crystal	functional	length of the breaking Ti-N bond in the transition state [Å]	TS imaginary mode frequency with a frozen slab (absolute value) [cm⁻¹]	net Bader charge of the adsorbate at the transition state [e]	ZPE correction to the forward barrier [eV]
the reaction Ti(NH2)I4* → TiI4* + NH2* on N/Ti-terminated TiN(100)	rev-vdW-DF2	2.94	130	-1.12	-0.01